Computed values

DFT-r2SCAN run on alpha-PbO2-type GeO2, (110) facet finished: surface energy per unit area = 1.44 J/m²
DFT-r2SCAN run on ThGe (P6_3/mmc, #194), (10-10) facet finished: surface energy per unit area = 1.24 J/m²
r2SCAN+U run on ZnNiSi2O6 (C2/c, #15), (010) facet finished: surface energy per unit area = 0.96 J/m²
DFT-r2SCAN run on SrMg2AlN3 (Pnnm, #58), (111) facet (remark: may be polar) finished: surface energy per unit area = 1.31 J/m²